First-principles data

| Crystal | Space group | Case | Theory | Remark | Result |
|---|---|---|---|---|---|
| Gd3GaO6 | Cmc21, No. 36 | - | r²SCAN, with HSE06's ε∞ | - | highest vibration at Γ, with the longitudinal shift 679 cm⁻¹; static birefringence 0.12 |
| Bi4GeSe7 | P-3m1 | (10-11) surface | r2SCAN | perhaps lowered by a distortion | surface energy 0.30 J/m² |